Simulation summary

a learned potential (on structures that it relaxed and DFT didn't) gives Ba2HOI in Cmme (ion: H, by: vacancy, directions: 1) a migration barrier for H by vacancies along the easiest path, by a learned potential of 0.37 eV.